Calculated properties

## Co2Pt2IrAl in P4mm
hybrid DFT (HSE06) results
softest optical mode frequency at q = 0 (negative if unstable): 73.44 1/cm

## Nb6PtAl in Pm-3
HSE12s results
softest optical mode frequency at q = 0 (negative if unstable): 39.82 1/cm

## Sr2Mg2Zn2Si3Ge in C2
DFT-PBEsol results
softest optical mode frequency at q = 0 (negative if unstable): 80.01 1/cm

## HgF2 in Pnma, uniaxially strained by +3% along [100], zero transverse strain
hybrid DFT (HSE06) results
softest optical mode frequency at q = 0 (negative if unstable): 26.71 1/cm